Relaxed structures from a DFT study of these cases:
- a regular Sn-Al bond with added F near the interface of amorphous Al2O3 on SnO(001)
- a regular Sn-Al bond near the interface of amorphous Al2O3 on SnO(001)

They can include metastable forms and reference structures, such as a clean host or a free molecule. Learned potentials proposed many of the starting structures, and made any amorphous part.

A periodic cell (Al50FO123Sn48, charge -1), relaxed in HSE06+D3(BJ):
222
Lattice="10.7281 0 0 0 10.7281 0 0 0 28.4067" pbc="T T T"
Sn 10.254 4.8 1.324
Sn 7.211 2.049 1.538
Sn 7.195 7.482 1.484
Sn 9.736 10.177 1.576
Sn 1.951 2.077 1.7
Sn 4.768 4.718 1.685
Sn 1.918 7.54 1.827
Sn 4.285 10.105 1.906
O 8.902 6.265 2.137
O 8.908 3.319 2.16
O 0.369 0.796 2.698
O 3.41 6.146 2.694
O 8.356 8.808 2.735
O 5.678 0.68 2.811
O 8.365 0.762 2.824
O 0.756 3.47 2.844
O 0.744 6.163 2.841
O 5.662 8.737 2.803
O 0.327 8.855 2.75
O 3.468 3.441 2.87
O 6.14 6.069 2.853
O 6.2 3.345 2.958
O 3.014 0.761 3.07
O 2.997 8.778 3.163
Sn 9.868 2.207 3.748
Sn 7.621 4.762 3.746
Sn 9.814 7.38 3.74
Sn 7.093 10.105 3.933
Sn 2.009 4.774 3.974
Sn 4.616 7.349 4.02
Sn 4.63 2.094 4.063
Sn 1.579 10.185 4.065
F 6.705 4.45 5.721
Sn 7.116 1.922 6.548
Sn 9.915 4.618 6.539
Sn 7.137 7.243 6.541
Sn 9.723 9.985 6.544
Sn 1.78 2.005 6.589
Sn 4.526 4.59 6.564
Sn 1.801 7.31 6.58
Sn 4.386 9.968 6.567
O 0.36 0.634 7.636
O 5.71 0.523 7.711
O 3.034 0.606 7.719
O 8.542 3.229 7.65
O 8.545 5.928 7.679
O 0.501 5.992 7.744
O 5.733 8.591 7.658
O 8.419 8.599 7.729
O 0.363 8.672 7.67
O 8.408 0.545 7.78
O 5.811 3.186 7.801
O 0.478 3.306 7.797
O 3.135 3.269 7.804
O 5.833 5.929 7.778
O 3.142 6.003 7.75
O 3.066 8.668 7.782
Sn 9.803 1.916 8.824
Sn 7.204 4.568 8.801
Sn 9.82 7.29 8.824
Sn 7.057 9.928 8.834
Sn 1.689 10.004 8.817
Sn 4.442 1.891 8.876
Sn 1.835 4.644 8.882
Sn 4.472 7.282 8.856
Sn 1.778 1.826 11.265
Sn 7.118 1.815 11.329
Sn 4.609 4.526 11.291
Sn 9.92 4.455 11.251
Sn 1.889 7.238 11.298
Sn 7.123 7.214 11.309
Sn 9.729 9.925 11.295
Sn 4.372 9.891 11.358
O 0.324 0.521 12.369
O 8.571 3.146 12.402
O 3.233 3.175 12.352
O 8.631 5.83 12.389
O 0.589 5.878 12.432
O 3.264 5.872 12.402
O 0.358 8.549 12.409
O 8.362 0.447 12.518
O 3.001 0.519 12.519
O 5.693 0.494 12.485
O 0.529 3.183 12.482
O 5.89 3.176 12.547
O 5.953 5.85 12.507
O 5.758 8.552 12.456
O 8.436 8.478 12.595
O 3.06 8.555 12.615
Sn 9.879 7.159 13.366
Sn 1.94 4.48 13.513
Sn 9.84 1.849 13.616
Sn 4.434 1.86 13.641
Sn 7.262 4.494 13.624
Sn 1.676 9.934 13.647
Sn 4.497 7.186 13.676
Sn 7.045 9.883 13.65
O 10.469 4.548 15.649
Al 10.387 6.511 15.887
O 1.492 6.251 16.079
O 3.071 8.787 16.446
Al 1.361 4.523 16.529
O 0.089 8.189 16.682
O 8.936 6.045 16.939
O 2.564 3.458 17.034
Al 1.86 7.71 16.963
Al 9.534 4.377 17.132
O 8.877 0.035 17.335
O 0.547 1.587 17.349
O 8.637 2.966 17.622
Al 3.857 9.77 17.602
O 5.807 4.021 17.7
Al 9.862 9.282 17.658
Al 2.171 1.987 17.827
O 3.372 0.685 17.911
Al 9.685 1.507 17.916
O 8.303 8.53 17.983
O 5.646 9.394 17.992
O 0.287 4.702 18.073
Al 7.328 10.201 18.201
Al 6.96 2.967 18.406
Al 8.356 6.839 18.397
O 4.369 6.675 18.507
O 6.705 1.222 18.72
O 1.726 7.099 18.664
O 6.756 6.624 18.927
Al 5.732 5.134 19.036
Al 5.532 7.892 18.986
O 3.058 9.304 19.124
O 10.701 9.419 19.226
Al 0.496 5.911 19.378
O 9.578 1.217 19.634
O 9.457 6.186 19.6
O 2.202 1.936 19.69
Al 3.229 6.157 19.705
Al 3.009 0.267 19.829
O 7.071 4.072 19.828
Al 1.578 8.568 19.941
O 7.67 10.102 19.982
O 1.887 5.011 20.203
O 4.554 5.134 20.437
Al 6.416 0.764 20.482
Al 9.533 10.072 20.467
O 4.554 0.58 20.659
O 5.675 8.384 20.71
Al 2.091 3.302 20.812
O 0.541 7.271 20.786
O 2.989 7.348 21.044
Al 9.981 2.003 21.106
O 1.884 9.986 21.091
O 8.93 8.459 21.315
O 6.238 2.279 21.433
Al 9.408 6.675 21.371
Al 7.218 8.995 21.534
O 0.564 3.054 21.59
Al 7.238 3.868 21.59
O 8.842 3.138 21.828
O 3.554 3.157 21.803
O 10.062 0.382 21.853
O 7.863 5.793 21.906
Al 4.454 7.911 21.919
Al 4.615 1.785 21.973
Al 1.479 6.416 22.079
O 6.841 10.665 22.107
Al 4.331 4.829 22.225
O 10.573 5.577 22.344
O 4.981 6.476 22.726
Al 2.088 9.461 22.745
Al 10.102 3.897 22.917
O 2.622 5.274 22.898
O 6.001 4.307 23.006
O 3.847 9.203 22.964
Al 6.72 6.336 23.136
O 6.891 8.222 23.087
O 1.484 7.829 23.23
Al 10.492 0.549 23.578
Al 7.363 0.591 23.619
O 4.379 1.063 23.554
O 1.361 10.593 23.836
O 10.483 2.281 23.905
O 7.275 2.251 24.111
O 8.921 10.654 24.111
O 9.11 4.38 24.331
Al 4.652 9.958 24.364
O 3.984 3.649 24.64
Al 2.648 4.805 24.627
Al 5.847 3.327 24.67
O 7.145 6.613 24.832
O 6.398 10.377 24.819
Al 1.436 7.422 24.937
Al 6.919 8.421 24.89
Al 3.722 1.8 25.094
O 1.062 4.277 25.178
O 5.126 8.38 25.229
Al 8.377 2.964 25.403
O 2.876 6.414 25.404
O 10.655 6.693 25.437
Al 0.479 2.525 25.544
O 3.596 10.606 25.634
O 2.078 1.812 25.683
Al 10.079 5.001 25.689
O 1.433 8.884 25.805
Al 1.678 10.699 25.807
O 10.671 0.554 25.903
O 5.284 2.019 25.88
O 6.975 4.002 25.879
Al 9.07 10.566 25.896
O 8.456 8.831 26.001
Al 7.05 5.686 26.324
Al 4.307 7.199 26.283
Al 6.304 0.724 26.426
O 8.009 1.159 26.398
O 9.843 3.29 26.425
Al 9.581 7.523 26.647
O 8.758 5.944 26.84
O 5.521 6.184 26.94
O 3.429 8.236 27.415
Al 3.865 9.992 27.429
Al 1.594 8.661 27.611
O 5.519 10.472 27.567
O 2.1 10.391 27.663
O 10.666 8.126 27.842
